Computed values

Task: estimate the DFT (LDA) result for ZrWGe (space group No. 129).
Answer: calculated bandgap energy 0.00 eV

Task: estimate the hybrid DFT (HSE06) result for VZnHgGa (space group Amm2).
Answer: calculated bandgap energy 0.00 eV

Q: What does TASK give for WCo₃ (space group No. 223)?
A: The calculated bandgap energy is 0.00 eV.

Task: estimate the evGW@r2SCAN result for MoS₂ (space group No. 187).
Answer: calculated bandgap energy 1.53 eV

Task: estimate the hybrid DFT (HSE06) result for In₃GaAl₃P₇ (space group No. 160) (under biaxial strain of -2% in the (0001) plane).
Answer: calculated bandgap energy 1.73 eV

Q: What does hybrid DFT (HSE06) give for Sc2Ru3Co (space group R-3m) (+1% uniaxial strain along [0001])?
A: The calculated bandgap energy is 0.00 eV.

Task: estimate the DFT (PBEsol) result for MnRu4Pb3 (space group I4/mmm).
Answer: calculated bandgap energy 0.00 eV

Q: What does hybrid DFT (HSE06) give for Pt₂Ge₂TeSe (space group No. 4)?
A: The calculated bandgap energy is 0.52 eV.

Task: estimate the AM05 result for SnGe5 (space group Cm) (at 1.5 GPa).
Answer: calculated bandgap energy 0.00 eV

Q: What does sX-LDA give for Sn₂Te₃ (space group No. 1)?
A: The calculated bandgap energy is 0.45 eV.

Task: estimate the DFT (PBEsol) result for ZnCdSn2O6 (space group R3).
Answer: calculated bandgap energy 0.88 eV

Task: estimate the DFT (r2SCAN) result for Co₄Ni₃Ga (space group No. 139) (under biaxial strain of -0.5% in the (001) plane).
Answer: calculated bandgap energy 0.00 eV

Q: What does PBE0 give for LiBa2O6Br (space group Fm-3m)?
A: The calculated bandgap energy is 2.99 eV.

Q: What does DFT (r2SCAN) give for Co₂NiGe₃ (space group No. 123)?
A: The calculated bandgap energy is 0.00 eV.

Q: What does DFT (r2SCAN) give for Ge5Si5C2 (space group Cm) (+2.4% uniaxial strain along [010], other dimensions held)?
A: The calculated bandgap energy is 0.00 eV.

Q: What does DFT (PBEsol) give for Ti₂MnIr₂PdIn₂ (space group No. 115) (constrained to the Ti₂MnIr₂PdAl₂ lattice)?
A: The calculated bandgap energy is 0.00 eV.

Task: estimate the DFT (PBEsol) result for Y₃Si (space group No. 166).
Answer: calculated bandgap energy 0.00 eV

Q: What does DFT (LDA) give for CO2 (space group Pbcn) (at 4.5 GPa)?
A: The calculated bandgap energy is 6.78 eV.

Task: estimate the vdW-DF-C09 result for VSn₂Se₆ (space group No. 12).
Answer: calculated bandgap energy 0.00 eV

Task: estimate the PBEsol0 result for CsKSnF₆ (space group No. 149).
Answer: calculated bandgap energy 8.52 eV

Q: What does hybrid DFT (HSE06) give for Sb₂Te₃ (space group No. 167) (uniaxial strain ∥ [11̄00]: -1%)?
A: The calculated bandgap energy is 0.86 eV.
When unstrained Sb2Te3 (tetradymite, R-3m) is measured, the band gap is 0.3 eV (298 K).

Task: estimate the HSE06+D3(BJ) result for LaZnPTe (space group No. 166).
Answer: calculated bandgap energy 0.53 eV

Task: estimate the vdW-DF3-opt1 result for CsNa2As (space group R3m).
Answer: calculated bandgap energy 0.00 eV

Q: What does TASK give for ZnSiPBi (space group Cc)?
A: The calculated bandgap energy is 1.04 eV.